DFT results

Calculations on Ga₇Al₄As₁₁ (P3m1, No. 156) with DFT (r2SCAN) yield a cell volume per atom of 23 Å3/atom. With isotropic Eliashberg theory in PBEsol, we obtain for CoPd₂Te₂ (C2, No. 5) an isotropic Migdal–Eliashberg critical temperature of 0.2 K. With hybrid DFT (HSE06), we obtain for RaBiO₃ (R3, No. 146) a theoretical minimum vertical gap between the valence and conduction bands of 2.80 eV. Calculations on NbTeF₂ (P2₁/m, No. 11) with r2SCAN+rVV10 yield a ρ_calc of 6.11 g/cm^3, an energy above the convex hull of competing phases of 32 meV per atom, an atomization energy per atom of 4.98 eV per atom and a D(EF) of 0.23 per eV per atom. With DFT (r2SCAN), we obtain for Co₃B (Pnma, No. 62) a magnetocrystalline anisotropy field from self-consistent r2SCAN calculations of 1.9 T, a hardness parameter κ from self-consistent r2SCAN calculations of 0.83, an upper bound on the magnetic energy product calculated self-consistently with r²SCAN of 354 kJ/m³ and a r2SCAN saturation magnetization μ_0M_s of 1.33 T. Calculations on Al2TiTe5 (C2/m) with r2SCAN+rVV10 yield a formation energy from the elements of -0.6 eV per atom. With DFT (r2SCAN), we obtain for FePd₃Sb₂ (P-6m2, No. 187) a formation energy from the elements of -0.2 eV per atom. With the RPA on two polymorphs, we obtain for ilmenite-type MgSiO₃ a random phase approximation correction to the energy above the starting structure of 0.0 meV per atom, an energy with respect to the starting phase in the random-phase approximation of 0.0 meV per atom and an additional stabilization from the RPA relative to the starting structure of 0.0 meV per atom. Calculations on AgBi₂SbO₆ (P2₁/c, No. 14) with r2SCAN+rVV10 yield a formation energy from the elements of -1.3 eV per atom. Calculations on CaSn₃Te₄ (Pm-3m, No. 221) with G0W0@HSE06 with spin-orbit coupling yield an E_inv (G0W0, negative for inverted bands) of 0.24 eV and a G0W0 class margin of 0.24 eV. Calculations on Cu₂GeO₄ (P4₂/mcm, No. 132) with r2SCAN+U yield a maximum altermagnetic splitting ΔE_max of 0.31 eV, a mean altermagnetic band splitting of 0.029 eV and an altermagnetic (AM) stabilisation energy ΔE = min(E_non-AM) − min(EAM) of 1.4 meV per magnetic atom. With r2SCAN+U, we obtain for the (1 1 0) surface of α-PbO2-type MnF₂ a surface energy per unit area of 0.6 J/m^2.